Calculated properties

Nb2GaC MAX phase in P63/mmc, +2.4% uniaxial strain along [11-20], other dimensions held; rev-vdW-DF2; near-Fermi-level density of states (DOS, window half-width ≈ 0.2 eV): 0.456 states/eV per atom
NbPt$_3$ in I4/mmm, +2.4% (001) biaxial strain; vdW-DF3-opt1 (remark: doubtful: the average over energy may be far from the value at the Fermi level itself, and can even change the other way); near-Fermi-level density of states (DOS, window half-width ≈ 0.2 eV): 0.497 states/eV per atom
Rh$_2$Pd$_2$SbAs in P4mm, uniaxially strained by +2% along [110]; MS-B86bl; near-Fermi-level density of states (DOS, window half-width ≈ 0.2 eV): 0.161 states/eV per atom
TaCu$_8$ in I4/mmm; DFT-r2SCAN; near-Fermi-level density of states (DOS, window half-width ≈ 0.2 eV): 0.358 states/eV per atom
Ti$_5$VRhNi in Pmm2; HISS; near-Fermi-level density of states (DOS, window half-width ≈ 0.2 eV): 0.684 states/eV per atom
MgTaRu$_2$ in P4/mmm; HISS+SOC; near-Fermi-level density of states (DOS, window half-width ≈ 0.2 eV): 0.379 states/eV per atom; ⟨v$_F$⟩: 6.313 10⁵ m/s
Cu$_3$Se$_2$ in R32; DFT-r2SCAN; near-Fermi-level density of states (DOS, window half-width ≈ 0.2 eV): 0.858 states/eV per atom
Ge$_3$Si$_2$C in P3m1, +3% [11$\bar{2}$0]/[0001] shear strain; DFT-r2SCAN; near-Fermi-level density of states (DOS, window half-width ≈ 0.2 eV): 0.092 states/eV per atom; strain energy: 3.110 meV/atom; shearing stress: 1.848 GPa
Ba$_2$CdIn$_7$ in P$\bar{4}$m2; rVV10; near-Fermi-level density of states (DOS, window half-width ≈ 0.2 eV): 0.373 states/eV per atom
Fe$_4$CuPd$_2$Ni in P4/mmm; DFT-r2SCAN; near-Fermi-level density of states (DOS, window half-width ≈ 0.2 eV): 0.598 states/eV per atom; spin polarisation in the vicinity of the Fermi level: -56.99 %; maximum site-projected spin moment: 3.014 μ_B
Mg3Lu4Al in P4/mmm; SCAN; near-Fermi-level density of states (DOS, window half-width ≈ 0.2 eV): 0.764 states/eV per atom
Au$_5$In in R32; r2SCAN+rVV10; near-Fermi-level density of states (DOS, window half-width ≈ 0.2 eV): 0.280 states/eV per atom
Sb$_2$GaP$_2$As in Imm2, with the lattice vectors of In$_2$GaP$_2$As; DFT-PBEsol; near-Fermi-level density of states (DOS, window half-width ≈ 0.2 eV): 0.501 states/eV per atom
ErTi$_2$Ga$_4$ in I4/mmm, (001) in-plane biaxial strain of +1.5%, no out-of-plane cell relaxation; DFT-PBEsol (remark: doubtful); near-Fermi-level density of states (DOS, window half-width ≈ 0.2 eV): 1.662 states/eV per atom; spin polarisation in the vicinity of the Fermi level: -50.37 %
Sc$_3$S$_4$ in C2/m; PBEsol+SOC; near-Fermi-level density of states (DOS, window half-width ≈ 0.2 eV): 0.305 states/eV per atom
Mn$_5$V$_3$ in Cmmm, with the lattice vectors of Mo$_5$V$_3$; DFT-r2SCAN (remark: doubtful); near-Fermi-level density of states (DOS, window half-width ≈ 0.2 eV): 0.238 states/eV per atom; spin polarisation in the vicinity of the Fermi level: 59.01 %; maximum site-projected spin moment: 3.723 μ_B